Computed values

Calculations on AlN (aluminum nitride) with GGA-PBE yield a mean clamped-ion dielectric constant of 4.542. In the lab, it shows an electronic permittivity of 4.6.
Calculations on elpasolite AlLiNa2H6 with GGA-PBE yield a mean clamped-ion dielectric constant of 3.638, a zero-frequency electronic refractive index (directional average) of 1.907 and a Δn (n_e − n_o) of 0.000.
Calculations on orthorhombic ordered Ga0.5Al0.5P0.5As0.5 (space group Pmm2, no. 25) (under uniaxial strain of -1.6% in the [010] direction) with GGA-PBEsol (remark: doubtful) yield a mean clamped-ion dielectric constant of 10.37 and a zero-frequency electronic refractive index (directional average) of 3.221.
Calculations on KF (space group Fm-3m) with PBE+D3(BJ) yield a mean clamped-ion dielectric constant of 1.985, a zero-frequency electronic refractive index (directional average) of 1.409 and a Δn (n_e − n_o) of 0.000. Experimentally, it has an electronic permittivity of 1.8 (from n squared) and a refractive index of 1.35 (cubic, at 589 nm).
With GGA-PBE, we obtain for rock-salt CaTe (space group Fm-3m) a mean clamped-ion dielectric constant of 6.607, a zero-frequency electronic refractive index (directional average) of 2.571 and a Δn (n_e − n_o) of 0.000.
With GGA-PBE, we obtain for tetragonal ordered Cd0.25Mg0.25Zn0.5Se (space group P-42m, no. 111) (+2.4% (110) biaxial strain, out-of-plane dimension fixed) (remark: doubtful) a mean clamped-ion dielectric constant of 6.864 and a zero-frequency electronic refractive index (directional average) of 2.620.
With GGA-PBE, we obtain for wurtzite zinc telluride ((0001) biaxial strain, ε = +0.8%) (remark: doubtful) a mean clamped-ion dielectric constant of 8.841. When unstrained ZnTe (zincblende, F-43m) is measured, the electronic permittivity is 7.3.
With GGA-PBE, we obtain for tausonite (strontium titanate) a mean clamped-ion dielectric constant of 6.216, a zero-frequency electronic refractive index (directional average) of 2.493 and a Δn (n_e − n_o) of 0.000. Experiment gives it an electronic permittivity of 5.2 (perovskite) and a refractive index of 2.41 (visible light). Experiment gives SrTiO3 (phase not stated) a size of the birefringence of 0.001 (single crystal, 99% 18O-substituted, ferroelectric, approximate low-temperature maximum, zero field, rotating analyzer).
Calculations on hexagonal HfSiC2 (space group P6_3mc, no. 186) ((0001) biaxial strain, ε = +1.6%) with GGA-PBEsol (remark: doubtful) yield a mean clamped-ion dielectric constant of 12.35.
Calculations on monoclinic WSnO5 (space group Pm, no. 6) with GGA-PBE (remark: doubtful) yield a mean clamped-ion dielectric constant of 5.804.
Calculations on Ba2ZrTiO6 (space group P4mm) (started as P4mm) with GGA-PBE yield a mean clamped-ion dielectric constant of 5.250, a zero-frequency electronic refractive index (directional average) of 2.291 and a Δn (n_e − n_o) of -0.103.
With GGA-PBEsol, we obtain for rhombohedral ordered Cd0.75Zn0.25S0.75Se0.25 (space group R3m, no. 160) (remark: doubtful) a mean clamped-ion dielectric constant of 6.740.